Calculated properties

glassy Ge0.52Ti0.3Hf0.18O2 by r2SCAN meta-GGA (remark: a learned potential made the glass) -> zero-frequency dielectric constant 11.2
glassy Si0.76Sr0.14Al0.05B0.05O1.81 by r2SCAN meta-GGA (remark: a learned potential made the glass) -> zero-frequency dielectric constant 5.30
amorphous Ti84Hf16 oxide by r2SCAN meta-GGA (remark: a learned potential made the glass) -> zero-frequency dielectric constant 27.6
glassy Si0.6Na0.3Zr0.1O1.55 by r2SCAN meta-GGA (remark: a learned potential made the glass) -> zero-frequency dielectric constant 6.95
glassy Ge47Se38Te15 by r2SCAN meta-GGA (remark: a learned potential made the glass) -> zero-frequency dielectric constant 21.7
glassy Si0.62Zn0.27P0.11O1.785 by r2SCAN meta-GGA (remark: a learned potential made the glass) -> zero-frequency dielectric constant 5.18
amorphous Si64B24Al7Mg5 oxide by r2SCAN meta-GGA (remark: a learned potential made the glass) -> zero-frequency dielectric constant 4.23
glassy Sn0.54Mg0.3Zn0.16O1.54 by r2SCAN meta-GGA (remark: a learned potential made the glass) -> zero-frequency dielectric constant 13.5
glassy Ti0.5Mg0.34Zr0.16O1.66 by r2SCAN meta-GGA (remark: a learned potential made the glass) -> zero-frequency dielectric constant 23.2
glassy In0.7Sn0.3O1.65 by r2SCAN meta-GGA (remark: a learned potential made the glass) -> zero-frequency dielectric constant 15.2
glassy La0.54Y0.24Al0.22O1.5 by r2SCAN meta-GGA (remark: a learned potential made the glass) -> zero-frequency dielectric constant 19.9
glassy Si0.46Ta0.31Hf0.23O2.155 by r2SCAN meta-GGA (remark: a learned potential made the glass) -> zero-frequency dielectric constant 9.05
glassy In0.82W0.18O1.77 by r2SCAN meta-GGA (remark: a learned potential made the glass) -> zero-frequency dielectric constant 17.6
glassy LaSiOxNy (La:Si = 88:12, O:N = 82:18) by r2SCAN meta-GGA (remark: a learned potential made the glass) -> zero-frequency dielectric constant 27.0
glassy SiBOxNy (Si:B = 92:8, O:N = 20:80) by r2SCAN meta-GGA (remark: a learned potential made the glass) -> zero-frequency dielectric constant 7.66
glassy B0.55Ca0.45O1.275 by r2SCAN meta-GGA (remark: a learned potential made the glass) -> zero-frequency dielectric constant 8.56
amorphous Hf63Zr27Y10 oxide by r2SCAN meta-GGA (remark: a learned potential made the glass) -> zero-frequency dielectric constant 21.7
glassy Zn0.57Mg0.2Ga0.14Al0.09O1.115 by r2SCAN meta-GGA (remark: a learned potential made the glass) -> zero-frequency dielectric constant 10.9
glassy Al0.39Si0.35Ba0.26O1.545 by r2SCAN meta-GGA (remark: a learned potential made the glass) -> zero-frequency dielectric constant 8.13
glassy Zn0.78Sn0.22O1.22 by r2SCAN meta-GGA (remark: a learned potential made the glass) -> zero-frequency dielectric constant 13.7
amorphous Si92Al8 oxynitride with 46% N by r2SCAN meta-GGA (remark: a learned potential made the glass) -> zero-frequency dielectric constant 6.39
glassy Si0.28La0.27Al0.23B0.22O1.64 by r2SCAN meta-GGA (remark: a learned potential made the glass) -> zero-frequency dielectric constant 10.8
glassy Hf0.45Al0.29La0.26O1.725 by r2SCAN meta-GGA (remark: a learned potential made the glass) -> zero-frequency dielectric constant 18.9
glassy Hf0.78Si0.22O2 by r2SCAN meta-GGA (remark: a learned potential made the glass) -> zero-frequency dielectric constant 14.6